Simulation summary

Calculations on Ta2Au (P42/mnm, no. 136) with r²SCAN yield a bulk modulus of 219 GPa.

Calculations on Gd3CuGeS7 (P63, no. 173) with r²SCAN yield a bulk modulus of 69 GPa.

Calculations on TiMoZn4 (F-43m, no. 216) with r²SCAN yield a bulk modulus of 152 GPa.

With r2SCAN+U, we obtain for Ba3MnO5 (I4/mcm, no. 140) a bulk modulus of 79 GPa.